First-principles data

the vanadium–chromium neutral-atom pair in isolation (lowest electronic state found, head-on collision, by centre-of-mass energy) was studied in scalar-relativistic MP2 (remark: not checked against measurements; less sure, as one determinant describes the pair poorly; far from CCSD(T), as second order isn't enough), where its internuclear separation at closest approach for E = 1 eV equals 1.223 Å and its internuclear separation at closest approach for E = 3 eV equals 1.205 Å.